Simulation summary

Ba₂HfO₄ (barium hafnium oxide) (#139) / DFT (PBE) / cell length a 4.193 Å / cell length c 13.62 Å / volumetric mass density 7.169 g/cm^3 / mean nearest-neighbor separation 2.272 Å / maximum first-shell bond length around barium 2.967 Å
MnS (R-3m), +3% biaxial strain in the (10-10) plane / DFT (PBEsol) / cell length a 3.542 Å / cell length c 8.912 Å / volumetric mass density 4.366 g/cm^3 / mean nearest-neighbor separation 2.515 Å / shortest S–X distance (X in the first shell) 2.515 Å / maximum first-shell bond length around sulfur 2.566 Å; vs expt.: unstrained MnS (cubic, Fm-3m): density = 3.99 g/cm³ (theoretical density)
Al2AsSb (C222), -3% uniaxial strain along [100] / DFT (PBEsol) / cell length a 5.752 Å / b 17.90 Å / cell length c 5.985 Å / volumetric mass density 4.052 g/cm^3 / mean nearest-neighbor separation 2.513 Å / shortest Sb–X distance (X in the first shell) 2.634 Å
Au / DFT (PBEsol) / cell length a 4.081 Å / volumetric mass density 19.25 g/cm^3 / mean nearest-neighbor separation 2.885 Å / shortest Au–X distance (X in the first shell) 2.885 Å / maximum first-shell bond length around gold 2.885 Å; vs expt.: a = 4.08 Å (fcc), density = 19.3 g/cm³ (native gold)